Computed values

1. layered hexagonal phase of GaN containing beryllium at 12.5% and tin at 12.5% of the cation sites, constrained to stay flat, unstressed, disorder represented by a single Ga<sub>36</sub>Be<sub>6</sub>Sn<sub>6</sub>N<sub>48</sub> quasirandom cell: r2SCAN+rVV10 (remark: the same calculation in HSE06 missed its lab check) calculated band gap (counting any defect levels) 0.89 eV
2. O interstitial near the amorphous HfO<sub>2</sub>/amorphous InGa<sub>3</sub>Zn<sub>2</sub>O<sub>8</sub> interface, d = 1.0 Å from interface 2 (a-InGa<sub>3</sub>Zn<sub>2</sub>O<sub>8</sub> side), Hf_1In_1O_2 neighbour shell at q = +2, Hf_2In_1 at q = -2: HSE06 (remark: one site in one model; the defect moves or rebonds away from this site) net spin moment (charge state -2) 0.00 μB, length of the O atom's shortest bond, to Hf (charge state -2) 2.021 Å, intrinsic atomic orbital (IAO) charge of the O atom (charge state -2) -0.88 e
3. PH<sub>3</sub>* on m-ZrO<sub>2</sub>(001) fluorinated with 7.5 bridging F per nm², molecular adsorption, coverage 0.93 nm⁻²: ωB97M-V//r2SCAN+rVV10 (remark: not checked against measurements) adsorption energy (negative if bound) -0.79 eV
4. Be in P6<sub>3</sub>/mmc, under (10-10)[-12-10] shear, all other stress components relaxed: RPBE (remark: not checked against measurements) engineering shear strain at the peak stress 15.7 %
5. non-crystalline SnO<sub>2</sub>, reaction Sn-O + NH3 → Sn-NH2 + H-O of one molecule with one Sn-O bond, initial state with the molecule next to one 2.05 Å bond chosen for a low-lying saddle point, target Sn bound to 5 O, departing O bound to 3 Sn at 106° and 126° from the bond: r2SCAN+rVV10 (remark: a learned potential made the glass; other bonds change too) Bader charge of the attacked Sn 2.49 e, Bader charge of the leaving O -1.27 e, Bader charge of the molecule's N -1.38 e, Bader charge of the transferred H 0.53 e
6. W in Pm-3n, bromine interstitial (Br<sub>i</sub>), ground-state site, Br–W coordination number 5, bromine uptake from HBr with H<sub>2</sub> evolution: r2SCAN (remark: not checked against measurements) solution energy (without zero-point energy) 9.75 eV, solution energy (with zero-point energy) 9.77 eV
7. the aqueous equilibrium [Hf(H3SiO4)(OH)(H2O)5]²⁺ + H4SiO4 ⇌ [Hf(H3SiO4)2(H2O)6]²⁺, ligand, in any protonation state: silicate: ωB97M-V/C-PCM//B3LYP-D4 with no outer waters (remark: not checked against measurements, and ωB97M-V/SMD's mean absolute error on binding constants is 9.3 log units) log10 of the equilibrium constant at 25 °C 3.2
8. amorphous phase of In-Ga-Zn-O with 1:4:1 cation stoichiometry, In atom (bonded to 4 O; 3.16 Å from the defect) at interstitial H (charge +1; as a hydroxyl; nearest metals Ga at 2.4 Å, Ga at 2.4 Å, Ga at 2.8 Å, Zn at 3.0 Å and Ga at 3.1 Å): r2SCAN (remark: such values missed their lab check, which had only other elements; a learned potential made the glass) quadrupole coupling C_Q of ¹¹⁵In 236 MHz, field-gradient asymmetry η 0.61
9. amorphous phase of In-Ga-Zn-O with 3:2:1 cation stoichiometry, Ga atom (bonded to 5 O at 1.89 to 2.07 Å), defect-free quenched configuration #8: r2SCAN (remark: such values missed their lab check; a learned potential made the glass) quadrupole coupling C_Q of ⁷¹Ga 6.6 MHz, field-gradient asymmetry η 0.65
10. splitting of adsorbed N(CH<sub>3</sub>)<sub>2</sub> into adsorbed CH<sub>3</sub>NCH<sub>2</sub> and one hydrogen adatom on Si-terminated TaSi<sub>2</sub>(10-12) with silicon predeposited at an areal density of 11.8 atoms/nm², in-plane cell area 1.53 nm²: rev-vdW-DF2 (remark: this method missed its lab check on clean surfaces' barriers) activation barrier from the adsorbed reactant 1.37 eV, reverse activation barrier from the separately adsorbed products 1.62 eV, energy of the transition state less that on the clean surface, both relative to the gas 0.01 eV
11. θ-Al<sub>2</sub>O<sub>3</sub>, silicon–magnesium complex (Si<sub>Al</sub>–Mg<sub>Al</sub>), charge -1, spin 1/2, on the Al site with 4 O at a mean 1.77 Å and the Al site with 6 O at a mean 1.93 Å, about C1 symmetry, nucleus: Al with 6 O at 1.86 to 2.00 Å, 3.27 Å from the atom with the most spin: HSE06 (remark: this charge is never the stable one) quadrupole coupling eQVzz/h of ²⁷Al 2.84 MHz, field-gradient asymmetry η 0.37, net spin on the atom (in its Voronoi cell) 0.011 electrons, net s spin on the atom (in its PAW sphere) 0.005 electrons, net p spin on the atom (in its PAW sphere) 0.004 electrons, net d spin on the atom (in its PAW sphere) 0.001 electrons
12. Ni<sub>2</sub>Al<sub>3</sub> in P-3m1, neutral missing nickel atom (v<sub>Ni</sub>): PBEsol on r2SCAN geometries (remark: not checked against measurements) formation energy (against bulk Ni) 2.05 eV
13. one Zr atom on free-standing monolayer GaS with one S vacancy in the upper face: rev-vdW-DF2 on r2SCAN+rVV10 geometries (remark: the same calculation in r2SCAN+rVV10 missed its lab check; may not be converged) energy relative to the free atom (at the transition state for passing through) -3.99 eV, energy relative to an adatom on the pristine sheet (at the transition state for passing through) -0.39 eV
14. amorphous In-Ga-Zn oxide (In:Ga:Zn = 2:1:2), In atom (bonded to 5 O; 3.58 Å from the defect) at interstitial H (charge -1; as a hydroxyl; nearest metals Zn at 2.6 Å, Zn at 2.7 Å, In at 2.7 Å, Ga at 3.0 Å and Zn at 3.2 Å): r2SCAN (remark: such values missed their lab check, which had only other elements; a learned potential made the glass; it may ionize in a larger cell; metals trap two of the electrons, and in HSE06 such forms are almost never as stable as charge +1; includes a lasting rearrangement of the glass) quadrupole coupling C_Q of ¹¹⁵In -122 MHz, field-gradient asymmetry η 0.14
15. the reaction Ni(iPr-dad)2* → Ni(iPr-dad)* + iPr-dad* on Al/Ni-terminated NiAl(110) precovered with 21.9 Ni per nm², 1.64 nm² cell, iPr-dad: 1,4-diisopropyl-1,4-diazabutadiene: harmonic transition-state theory on r2SCAN+rVV10//rev-vdW-DF2 (remark: the same calculation in rev-vdW-DF2 missed its lab check on clean surfaces' barriers; may include the slab's own magnetism; the barrier may be far too high, as the path may not begin at the reactant's lowest pose; the program warned about an electronic state; DFT didn't follow the whole path; may be too fast, as any rise to the separated fragments isn't counted) log10 of the forward rate constant in s⁻¹ (200 °C) 4.5, log10 of the forward rate constant in s⁻¹ (300 °C) 6.1, log10 of the forward rate constant in s⁻¹ (400 °C) 7.2
16. Si–O bond-breaking reaction between the F⁻ ion and Si(OH)<sub>3</sub>-OH under aqueous conditions, associative attack at 1 molar etchant, with 6 more water molecules included explicitly: r2SCAN-D4/SMD//B3LYP-D4 (remark: this method missed its lab check) Gibbs energy barrier at 25 °C (largest rise from the reactants or any minimum reached first) 60.9 kJ/mol, log10 of the Eyring rate per bond in s⁻¹ (25 °C, 1 mol/L of etchant) 2.1